BaAg2SiTe4 (010) (I222) was studied in DFT-r2SCAN (remark: on (010), C next to Ag and Ba, H to Ag and Te), where its r2SCAN activation energy for dissociation of adsorbed CH4 equals 2.69 eV, its r2SCAN activation energy for CH4 dissociation from the gas phase equals 2.537 eV, its final-state energy for CH4 dissociation onto adjacent sites (r2SCAN) equals 2.46 eV and its r2SCAN transition-state energy for CH4 dissociation equals 2.54 eV.
Within DFT-r2SCAN, Dy2Co2Ga (001) (Immm) (remark: on (001), C next to Dy, H to Co and Dy) is found to have a r2SCAN activation energy for dissociation of adsorbed CH4 of 0.95 eV, a r2SCAN activation energy for CH4 dissociation from the gas phase of 0.81 eV, a final-state energy for CH4 dissociation onto adjacent sites (r2SCAN) of -0.89 eV and a r2SCAN transition-state energy for CH4 dissociation of 0.81 eV.
Within DFT-r2SCAN, Ga2Te5 (100) (I4/m) (remark: on (100), C next to Ga, H to Te) is found to have a r2SCAN activation energy for dissociation of adsorbed CH4 of 2.61 eV, a r2SCAN activation energy for CH4 dissociation from the gas phase of 2.516 eV, a final-state energy for CH4 dissociation onto adjacent sites (r2SCAN) of 2.02 eV and a r2SCAN transition-state energy for CH4 dissociation of 2.52 eV.
Within DFT-r2SCAN, the (110) surface of LiMnSiO4 (Cmcm) (remark: on (110), C next to Mn, H to Mn and O) is found to have a r2SCAN activation energy for dissociation of adsorbed CH4 of 1.54 eV, a r2SCAN activation energy for CH4 dissociation from the gas phase of 1.413 eV and a r2SCAN transition-state energy for CH4 dissociation of 1.41 eV.
The (100) surface of MgZr3N4 (I4/mmm) was studied in DFT-r2SCAN (remark: on (100), C next to Zr, H to N and Zr), where its r2SCAN activation energy for dissociation of adsorbed CH4 equals 1.19 eV, its r2SCAN activation energy for CH4 dissociation from the gas phase equals 1.069 eV and its r2SCAN transition-state energy for CH4 dissociation equals 1.07 eV.
Within DFT-r2SCAN, Sc6FeSb2 (10-10) (P-62m) (remark: on (10−10), next to Sc) is found to have a r2SCAN activation energy for dissociation of adsorbed CH4 of 0.65 eV, a r2SCAN activation energy for CH4 dissociation from the gas phase of 0.481 eV, a final-state energy for CH4 dissociation onto adjacent sites (r2SCAN) of -1.44 eV and a r2SCAN transition-state energy for CH4 dissociation of 0.48 eV.
Within DFT-r2SCAN, K2TeSe3 (100) (P21/c) (remark: on (100), next to Se) is found to have a r2SCAN activation energy for dissociation of adsorbed CH4 of 2.70 eV, a r2SCAN activation energy for CH4 dissociation from the gas phase of 2.613 eV, a final-state energy for CH4 dissociation onto adjacent sites (r2SCAN) of 1.16 eV and a r2SCAN transition-state energy for CH4 dissociation of 2.61 eV.
Within DFT-r2SCAN, the (110) surface of B2 ZrCo (Pm-3m) (remark: on (110), C next to Zr, H to Co and Zr) is found to have a r2SCAN activation energy for dissociation of adsorbed CH4 of 0.68 eV, a r2SCAN activation energy for CH4 dissociation from the gas phase of 0.528 eV and a r2SCAN transition-state energy for CH4 dissociation of 0.53 eV.